* short-circuited Pt(111)/wurtzite Al0.67Sc0.33N(0001)/Pt(111) capacitor, 8 cation planes thick, ordered alloy with zigzag chains of the rarer cation, fcc Pt strained to fit the film, abrupt single-domain model, polarized from bottom to top, with one added N atom in the layer of cation plane 2 from the bottom, one per 55 Å², neutral cell: r2SCAN+rVV10 (remark: not checked against measurements) shortest relaxed N–Sc distance from the added N 2.16 Å, distance from the added N to the nearest N (after relaxation) 1.39 Å, shortest relaxed N–Al distance from the added N 1.86 Å